r²SCAN on PBEsol geometries predicts that randomly distributed O interstitials in ScAl3 in Pm-3m, #221 (defect-to-lattice-site ratio 12.0:100) has a g(EF), electronic density of states per atom at the Fermi level of 0.34 states/(eV atom).
ωB97M-V//ωB97X-D3(BJ) gives the gas-phase dissociative electron attachment e⁻ + Hdmpd → CH3CCHC(CH2)CH3⁻ + CH3 (parent molecule: 2,4-dimethyl-1,3-pentadiene) (remark: not checked against measurements) a thermochemical threshold at 0 K of 3.06 eV.
HSE06 on r²SCAN geometries predicts that an O atom (bonded to 1 In, 1 Ga and 1 Zn at 1.82 to 2.24 Å) in amorphous InGaZnO4 (cooled at 270 K/ps) (defect-free, quenched sample 7) (remark: such values missed their lab check; a learned potential made the glass) has a ¹⁷O quadrupole coupling C_Q (eQV_zz/h) of 5.83 MHz.
DFT-r2SCAN predicts that ruthenium at an interstitial site (Ru(i)) in sapphire (Al2O3) (μ_tot(q = +2) = 0 μB, μ_tot(q = +1) = 1 μB) (remark: such energies were too low in their lab check) has a vertical emission energy for radiative capture of an electron by the defect in charge state +2 of 0.90 eV, a vertical photoionization energy for electron emission from charge state +1 of 4.25 eV, an Eem^vert (h⁺ capture, initial q = +1) of 2.90 eV and a Franck-Condon photoionization energy for hole release from charge +2 of 6.25 eV.
RPBE//rev-vdW-DF2 predicts that the reaction MoCl* + H* → Mo* + HCl* on Mo(321) (remark: probably too high; only an estimate, as no saddle converged; the top lies below the separated reactants or products) has an E_act vs. separately adsorbed reactants of 2.41 eV.
DFT-HSE06 gives titanium-site chromium (Cr(Ti)) in cubic perovskite TiSrO3 (remark: this method missed its lab check on levels) a FWHM at room temperature of the luminescence from electron capture by a centre of charge 0 of 0.73 eV.
optB88-vdW//rev-vdW-DF2 gives CH3CHCH2_ad → CH3CHCH_ad + H_ad on PtSi (011) (Si-terminated, axes b < a < c) (remark: not checked against measurements) an energy of reaction with all species adsorbed separately of 0.20 eV.
rev-vdW-DF2 gives CCHCC adsorbed on the Ru (10-11) facet a shortest interfacial C–Ru bond, adsorbate C to surface Ru of 1.95 Å, a maximum C-C bond length within the adsorbate of 1.45 Å and a C–H bond length in the adsorbate of 1.09 Å.
r²SCAN + defect scattering theory gives Pt on Nb's site in Nb in Im-3m a residual resistivity increase per at.% of defects, dilute limit of 2.45 μΩ cm per at.%.
rev-vdW-DF2 predicts that the band of the antisymmetric deformation of CH3 bonded to N (the higher in wavenumber of 2 such; 3 modes per cell) at the reacting site after the step Si-H* + Hf(NEtMe)4 → Si-Hf(NEtMe)3* + HNEtMe on Si(111) with a full monolayer of H in on-top sites (in-plane cell area of 1.2 nm²) (remark: not checked against measurements; the product may have lower forms) has a surface-normal component of the infrared intensity per cell of 14 km/mol.
RPBE//r²SCAN+rVV10 gives fluorine-covered rutile SnO2(110) carrying 4.7 terminally bound and 4.7 bridge-bonded F per nm², onto which 4.7 HF per nm² have been adsorbed (surface area of 1.29 nm² per cell) (remark: a rebuilt layer, which a real surface needn't reach; sensitive to the slab's thickness) a ΔV_vac relative to the unmodified surface, referenced to the bulk-like potential in the slab interior of -0.28 eV.
r²SCAN+rVV10 gives the reaction O-H* + Ge2H6 → O-GeH2(GeH3)* + H2 on amorphous SiO2 with 4.1 OH per nm² (1.45 nm² cell) (remark: not checked against measurements; one patch of a glass that a learned potential made; the slab has a lower form) a reaction energy from the separated reactants to the adsorbed products of -0.39 eV, an overall energy change of reaction from isolated reactants to isolated products of -0.38 eV and a desorption energy E_des of the gas-phase product of 0.01 eV.